{"formula": "tetragonal Zr5N4", "sg": "I4/m, No. 87", "xc": "r²SCAN with the coupling to phonons", "γ (r2SCAN) [mJ/(mol K²)]": 20.02}
{"formula": "tetragonal LiNiPdSb(100) surface", "sg": "P4/nmm, No. 129", "case": "spin polarisation off", "xc": "r2SCAN meta-GGA", "workfunction [eV]": 4.07}